Simulation summary

| Crystal | Space group | Case | Functional | Largest single-site spin moment (m_max) [μ_B] | μ_orb of the most magnetic element [μ_B] | E_strain [meV per atom] | Direction-averaged in-plane stress σ_ip (positive for tension) [GPa] |
|---|---|---|---|---|---|---|---|
| CrTlF6 | R-3, No. 148 | -0.75% biaxial strain in the (0001) plane | r²SCAN+rVV10 | 2.526 | -0.028 | 0.240 | -0.408 |